Simulation summary

Formula  Symmetry  System  Functional  Result  experimental value
Si3GeSn2  Imm2  -  r²SCAN  atomic volume 25.1 Å^3/atom  -
wurtzite magnesium selenide  -  uniaxial strain ∥ [1-100]: +2.25%  HSE  calculated Eg 3.55 eV  unstrained MgSe (zinc blende, F-43m): band gap = 4.05 eV (300 K)
B2PSb  R3m  +1.5% biaxial strain in the (11-20) plane  PET-OMat-S (machine-learned potential)  strain energy per atom 6.086 meV atom⁻¹; half-trace of the in-plane stress tensor (compression negative) 4.256 GPa  -
Cd2Mg4SOTe4  C2  -  GGA-PBEsol  harmonic mean of the directional hole effective masses 0.340 m_0; isotropic shear modulus μ (Hill approximation) 12.33 GPa; VRH-averaged elastic modulus E 33.83 GPa; νH 0.372; vL (polycrystal) 3.682 km/s  -